Computed values

Q: What does r2SCAN on HSE06 geometries give for the H(i)–La(Hf) pair in o-hafnium dioxide [Pca2_1] (charge +1, spin 1/2, about C1 symmetry, nucleus: Hf with 7 O at 2.02 to 2.24 Å, 2.11 Å from the atom with the most spin) (remark: a lower, rearranged state exists; the electron may be partly the host's own)?
A: The Voronoi spin population of the atom is -0.011 electrons.